HSE06 predicts that a Ba-for-Hf substitution (BaHf) in amorphous HfO₂ (avg. over sites) (remark: this method missed its lab check; a learned potential made the glass; only 1 of 5 sites gave a value) has a vertical charge transition level above the VBM, charge -1 to 0 of -0.23 eV and a vertical (Franck–Condon) -1 → 0 transition level below the CBM of 5.78 eV.